DFT results

Formula & Case & Functional & Remark & Result \\
\hline
(101) surface of α-cristobalite SiO$_{2}$ with 4.9 Q³ silanols/nm² & band of the Si-O stretch of OH bonded to Si (mixed with the bend of OH bonded to Si; motion of the slab's own bonds; the lower in wavenumber of 2 such; 2 modes per cell) at the reacting site after the step Ru(chd)(CO)3 → Ru(chd)(CO)2* + CO (chd = 1,3-cyclohexadiene), 1.6 nm² cell & PBEsol & such values missed their lab check in r2SCAN+rVV10; the product may have lower forms & harmonic freq. (intensity-weighted avg.) 911 cm-1 \\
($\bar{1}$11)-oriented monoclinic HfO$_{2}$ after surface hydroxylation (2.3 × 10¹⁴ terminal and 2.3 × 10¹⁴ bridging OH groups/cm²) & C atom (in C8H20N2OTa; bonded to N and 3 C) of the adsorbed product of the step O-Ta(NtBu)(NEt2)2* + H2O → O-Ta(NtBu)(NEt2)(OH)* + HNEt2 (earlier: Ta(NtBu)(NEt2)3 binds at O-H and loses NEt2 as HNEt2), coverage 0.76 per nm² & r2SCAN+rVV10 & the product may have lower forms & C-N bond distance 1.49 Å; shortest C-C bond distance 1.53 Å; largest bond length d(C–C) 1.54 Å; Δz above the uppermost heavy atom of the adsorbate-free surface 1.8 Å \\
P-for-Ru substitution at the Σ9 (221)[1$\bar{1}$0] STGB of CsCl-type RuAl & substituting for Ru 1.6 Å from the boundary plane, one solute atom per 0.80 nm² & r²SCAN & not checked against measurements; the solute relaxes over 1 Å off that site & segregation energy relative to a substitutional site in bulk RuAl (negative = favorable segregation) -1.68 eV \\
sapphire (Al$_{2}$O$_{3}$) & (Ca$_{Al}$–C$_{O}$) defect complex, charge -1, spin 1, about C1 symmetry, nucleus: Al with 5 O at 1.85 to 1.98 Å and 1 C at 2.08 Å, 2.08 Å from the atom with the most spin & DD-PBE0 on HSE06 geometries & the isotropic part lacks core polarization & isotropic hyperfine parameter a for ²⁷Al 37.2 MHz; ²⁷Al anisotropic hyperfine constant b (A∥ = a + 2b) 6.16 MHz \\